[r²SCAN on r²SCAN+rVV10 geometries] polar o-phase (Pca21) ZrO2 (001) film with 6 layers of metal ions and vacuum on both sides, polar axis ∥ c, per 1×2 cell of 53 Å²: 2 OH⁻ on the positive face, 2 H⁺ on the negative face, 2 Lu-for-Zr substitutions, 1 O vacancy, with Lu in the surface cation layer at the negative end of the polarization (remark: not checked against measurements; sensitive to the arrangement of H): change in E_vac(positive polar face) − E_vac(negative polar face) due to doping = -0.82 eV
[LDA on r²SCAN+rVV10 geometries] polar o-phase (Pca21) Hf0.5Zr0.5O2 (001) film with 6 layers of metal ions and vacuum on both sides, P along c, Hf/Zr alternating planes, 1×2, +P face capped with 2 OH⁻ and −P face with 2 H⁺, 2×La_Hf and 1×V_O per 53 Å² cell, dopants in the centre layers (remark: not checked against measurements; includes a rearrangement of a face; sensitive to the arrangement of H; its sign can depend on which middle layer the dopants took): change in E_vac(positive polar face) − E_vac(negative polar face) due to doping = -1.18 eV
[r²SCAN on r²SCAN+rVV10 geometries] polar o-phase (Pca21) HfO2 (010) film with 6 layers of metal ions and vacuum on both sides, polar along c, 2×1 lateral cell, bare faces, 2 La for Hf with 1 O vacancy per 53 Å², dopants in the innermost layers (remark: not checked against measurements; includes the doped film's leaving its phase; its sign can depend on which middle layer the dopants took): Δ(ΔE_vac) on doping (higher minus lower vacuum-level face of the undoped film) = -1.73 eV
[PBEsol on r²SCAN+rVV10 geometries] slab model of the tetragonal ZrO2 (101) surface (P42/nmc, free-standing, 6 cation layers), indexed on a 3.6 × 3.6 × 5.2 Å cell, with 2 H2O taken up on each face, doped with 1 Ge for Zr per 45 Å² cell, dopants in the outermost cation layer (remark: not checked against measurements; sensitive to the arrangement of H): change in E_vac(dopant side) − E_vac(far side) due to doping = 0.32 eV